{"formula": "CoCuMoNi", "sg": "I-4m2, tetragonal", "case": "(100) facet, 7.2 Å thick layer", "xc": "GGA-PBE", "mean distance to the nearest neighbour [Å]": 2.448, "distance between the film's outermost nuclei [Å]": 5.573, "shortest distance between two atoms [Å]": 2.399}
{"formula": "CdO2Zn", "sg": "Pmc2_1, orthorhombic", "case": "(010) facet, 12.0 Å thick layer", "xc": "GGA-PBEsol", "mean distance to the nearest neighbour [Å]": 2.002, "distance between the film's outermost nuclei [Å]": 9.882, "shortest distance between two atoms [Å]": 1.940}
{"formula": "GeMgMn", "sg": "P4/nmm, tetragonal", "case": "(100) facet, 7.8 Å thick layer", "xc": "GGA-PBE", "mean distance to the nearest neighbour [Å]": 2.557, "distance between the film's outermost nuclei [Å]": 6.093, "shortest distance between two atoms [Å]": 2.428}
{"formula": "Al2Ni3Ti", "sg": "P-3m1, trigonal", "case": "(11-20) facet, 4.1 Å thick layer", "xc": "GGA-PBEsol", "mean distance to the nearest neighbour [Å]": 2.405, "distance between the film's outermost nuclei [Å]": 2.151, "shortest distance between two atoms [Å]": 2.361}
{"formula": "Pt2Si3", "sg": "P6_3/mmc, hexagonal", "case": "(0001) facet, 6.0 Å thick layer", "xc": "GGA-PBEsol", "mean distance to the nearest neighbour [Å]": 2.401, "distance between the film's outermost nuclei [Å]": 3.990, "shortest distance between two atoms [Å]": 2.344}
{"formula": "AlInP2", "sg": "R3m, rhombohedral", "case": "(11-20) facet, 6.0 Å thick layer", "xc": "r2SCAN meta-GGA", "mean distance to the nearest neighbour [Å]": 2.407, "distance between the film's outermost nuclei [Å]": 4.683, "shortest distance between two atoms [Å]": 2.311}
{"formula": "Cu2Ni3Sn2", "sg": "C2/m, monoclinic", "case": "(001) facet, 9.7 Å thick layer", "xc": "GGA-PBE", "mean distance to the nearest neighbour [Å]": 2.449, "distance between the film's outermost nuclei [Å]": 8.088, "shortest distance between two atoms [Å]": 2.383}
{"formula": "Al3AsN2", "sg": "P3m1, trigonal", "case": "(11-20) facet, 9.8 Å thick layer", "xc": "GGA-PBEsol", "mean distance to the nearest neighbour [Å]": 1.968, "distance between the film's outermost nuclei [Å]": 10.16, "shortest distance between two atoms [Å]": 1.807}
{"formula": "Ge2PdPt", "sg": "Pmn2_1, orthorhombic", "case": "(100) facet, 7.3 Å thick layer", "xc": "GGA-PBEsol", "mean distance to the nearest neighbour [Å]": 2.461, "distance between the film's outermost nuclei [Å]": 5.567, "shortest distance between two atoms [Å]": 2.428}
{"formula": "rock-salt ScN", "sg": "Fm-3m", "case": "(001) surface, 15.8 Å film", "xc": "GGA-PBE", "mean distance to the nearest neighbour [Å]": 2.219, "distance between the film's outermost nuclei [Å]": 13.43, "shortest distance between two atoms [Å]": 2.181}
{"formula": "Si2Ta", "case": "(0001) slab, ~9 Å thick, outermost Ta replaced by W", "xc": "GGA-PBE", "mean distance to the nearest neighbour [Å]": 2.552, "height between the outermost atoms [Å]": 6.794, "distance from a replaced site to the nearest atom of the rest of the film [Å]": 2.455}
{"formula": "AlCu2GaO4", "sg": "P-3m1, trigonal", "case": "(11-20) facet, 7.4 Å thick layer", "xc": "GGA-PBE", "mean distance to the nearest neighbour [Å]": 1.859, "distance between the film's outermost nuclei [Å]": 6.167, "shortest distance between two atoms [Å]": 1.780}
{"formula": "MgTe", "sg": "P63mc", "case": "(10-10) surface, 3.9 Å film", "xc": "GGA-PBEsol", "mean distance to the nearest neighbour [Å]": 2.713, "distance between the film's outermost nuclei [Å]": 2.695, "shortest distance between two atoms [Å]": 2.712}
{"formula": "MoN2W", "sg": "P3m1, trigonal", "case": "(11-20) facet, 7.3 Å thick layer", "xc": "GGA-PBEsol", "mean distance to the nearest neighbour [Å]": 1.975, "distance between the film's outermost nuclei [Å]": 6.163, "shortest distance between two atoms [Å]": 1.921}
{"formula": "Sn5GeS3Se3", "case": "sheet", "xc": "GGA-PBEsol", "mean distance to the nearest neighbour [Å]": 2.589, "height between the outermost atoms [Å]": 2.828, "lattice constant a [Å]": 5.842, "lattice constant b [Å]": 9.172, "mean distance from Sn to its 3 nearest neighbours [Å]": 2.746, "mean distance from Ge to its 3 nearest neighbours [Å]": 2.587}
{"formula": "ilmenite-type MgGeO3", "sg": "R-3", "case": "(0001) surface, 9.2 Å film", "xc": "GGA-PBEsol", "mean distance to the nearest neighbour [Å]": 1.903, "distance between the film's outermost nuclei [Å]": 7.391, "shortest distance between two atoms [Å]": 1.855}